Computed values

With r²SCAN+rVV10, we obtain for La7Br12Cl (R-3) a band gap pressure coefficient of -21.3 meV/GPa, a computed volumetric deformation potential of the energy gap of 0.60 eV, a computed rate of change of the minimum vertical gap with the natural logarithm of volume of 0.12 eV and a B of 27.9 GPa.